Simulation summary

## Ga3SrBa2 (space group P-1)
DFT-HSE06 results
remark: doubtful: it includes the strain energy of another functional's geometry
energy of mixing from BaGa and SrGa in the R-3m structure: 0.183 meV/atom